crystal; symmetry; method; remark; formation enthalpy [eV atom⁻¹]
hexagonal Mg3Y3Pt2Al; No. 189; rVV10; doubtful: it includes the strain energy of another functional's geometry; -0.7
tetragonal Mn5B2Ga; No. 140; PET-OMat-S (machine-learned potential); -; -0.3
Ba3NiRu2Ir3Sb2As4; P1; PET-OMat-S (machine-learned potential); -; -0.6
monoclinic NbVP8; No. 5; r2SCAN; -; -0.4
trigonal La2Fe3; No. 164; LDA; doubtful: it includes the strain energy of another functional's geometry; 0.0
orthorhombic Ga2SiO5; No. 63; PBEsol; -; -2.2
hexagonal Y2Pd6Sb3; No. 189; HSE06; doubtful: it includes the strain energy of another functional's geometry; -0.9
Sr2In2O5; C2/m; HSE06; -; -2.1
orthorhombic MgVO3; No. 63; BEEF-vdW; doubtful: it includes the strain energy of another functional's geometry; -2.6
monoclinic Ta5Ru; No. 12; r2SCAN; -; -0.2
Ba2Sr6Mg; Immm; PET-MAD-S 1.6 (machine-learned potential); -; 0.0
Be3Zn3SiGe5As12; C2; PBEsol; -; -0.1